Computed values

crystal & space group & functional & result \\
\hline
NiPdGe & P-62m & r²SCAN & quadrupole coupling size (Pd) 47.7 MHz; highest NQR line (Pd) 13.0 MHz \\
Bi2InSe4 & R-3m & r2SCAN+rVV10 & quadrupole coupling size (In) 10.9 MHz; highest NQR line (In) 1.82 MHz \\
Br$_3$ClI$_3$Nb$_3$S & P3m1 & r2SCAN+rVV10 & quadrupole coupling size (Cl) 13.8 MHz; highest NQR line (Cl) 6.89 MHz \\
CaInO$_5$Ta & C2/c & r²SCAN & quadrupole coupling size (In) 144 MHz; highest NQR line (In) 23.4 MHz; field gradient Vzz (Ta) 14.6 ×10²¹ V/m²; field gradient's asymmetry (Ta) 0.82; quadrupole coupling size (Ta) 1118 MHz; highest NQR line (Ta) 222 MHz \\
Au$_5$SrZn$_2$ & Immm & r²SCAN & quadrupole coupling size (Zn) 15.5 MHz; highest NQR line (Zn) 4.57 MHz \\
RbNaSrCl4 & P21/m & r2SCAN+rVV10 & quadrupole coupling size (Na) 2.77 MHz; highest NQR line (Na) 1.41 MHz; field gradient Vzz (Sr) 5.18 ×10²¹ V/m²; field gradient's asymmetry (Sr) 0.79; quadrupole coupling size (Sr) 38.2 MHz; highest NQR line (Sr) 6.04 MHz \\
BLa$_2$Mg$_2$Rh$_4$ & I4/mmm & r²SCAN & quadrupole coupling size (Mg) 1.90 MHz; highest NQR line (Mg) 0.571 MHz; field gradient Vzz (Rh) -6.11 ×10²¹ V/m²; field gradient's asymmetry (Rh) 0.94; field gradient Vzz (B) 1.60 ×10²¹ V/m²; field gradient's asymmetry (B) 0.00 \\
CsNaO$_4$Os & I$\bar{4}$ & r²SCAN & quadrupole coupling size (Na) 0.124 MHz; highest NQR line (Na) 0.062 MHz; field gradient Vzz (O) 8.07 ×10²¹ V/m²; field gradient's asymmetry (O) 0.55; quadrupole coupling size (O) 5.00 MHz; highest NQR line (O) 1.42 MHz \\
CsAm(SO4)2 & P-3 & r²SCAN & quadrupole coupling size (S) 4.81 MHz; highest NQR line (S) 2.40 MHz \\
Au$_2$GaInO$_6$ & C2/c & r²SCAN & quadrupole coupling size (Ga) 37.4 MHz; highest NQR line (Ga) 18.7 MHz \\
NaS$_2$Tm & R$\bar{3}$m & r²SCAN & quadrupole coupling size (S) 0.084 MHz; highest NQR line (S) 0.042 MHz \\
CoGa$_8$Zr$_2$ & P4/mmm & r²SCAN & quadrupole coupling size (Co) 15.3 MHz; highest NQR line (Co) 3.29 MHz \\
BiK$_2$RbSe$_3$ & P2$_1$3 & r2SCAN+rVV10 & quadrupole coupling size (Bi) 315 MHz; highest NQR line (Bi) 52.5 MHz; field gradient Vzz (Se) 31.7 ×10²¹ V/m²; field gradient's asymmetry (Se) 0.08 \\
CaInIr & P$\bar{6}$2m & r²SCAN & quadrupole coupling size (In) 46.1 MHz; highest NQR line (In) 7.63 MHz \\
Cs$_2$IrK$_2$O$_6$ & C2/m & r²SCAN & quadrupole coupling size (K) 4.15 MHz; highest NQR line (K) 2.09 MHz \\
Co$_2$MnNNi & P4/mmm & r²SCAN & quadrupole coupling size (Co) 18.3 MHz; highest NQR line (Co) 3.85 MHz; field gradient Vzz (Ni) 1.97 ×10²¹ V/m²; field gradient's asymmetry (Ni) 0.00; quadrupole coupling size (Ni) 7.70 MHz; highest NQR line (Ni) 3.85 MHz \\
CsCu$_3$Se$_4$Ti & P2$_1$/m & r2SCAN+rVV10 & quadrupole coupling size (Ti) 5.10 MHz; highest NQR line (Ti) 1.09 MHz \\
AuGaMn & Immm & r²SCAN & quadrupole coupling size (Ga) 36.5 MHz; highest NQR line (Ga) 18.5 MHz \\
BCa$_2$Pd$_6$ & P4/mmm & r²SCAN & quadrupole coupling size (B) 0.283 MHz; highest NQR line (B) 0.141 MHz \\
As$_2$Cs$_2$LiLu & Ibam & r2SCAN+rVV10 & quadrupole coupling size (Li) 0.094 MHz; highest NQR line (Li) 0.048 MHz; field gradient Vzz (Lu) 15.4 ×10²¹ V/m²; field gradient's asymmetry (Lu) 0.78; quadrupole coupling size (Lu) 1297 MHz; highest NQR line (Lu) 260 MHz \\
ZrMoGe & Pnma & r²SCAN & quadrupole coupling size (Mo) 3.47 MHz; highest NQR line (Mo) 0.966 MHz; field gradient Vzz (Ge) -3.05 ×10²¹ V/m²; field gradient's asymmetry (Ge) 0.34; quadrupole coupling size (Ge) 14.5 MHz; highest NQR line (Ge) 2.39 MHz \\
Ca$_2$Cs$_2$NpO$_6$ & C2/m & r2SCAN+U & quadrupole coupling size (Ca) 3.44 MHz; highest NQR line (Ca) 0.736 MHz \\
CaMg2Se3 & Immm & r²SCAN & quadrupole coupling size (Mg) 2.58 MHz; highest NQR line (Mg) 0.758 MHz \\
Ba$_2$Ga$_3$GeZn$_4$ & P$\bar{4}$m2 & r²SCAN & quadrupole coupling size (Ge) 45.5 MHz; highest NQR line (Ge) 7.59 MHz \\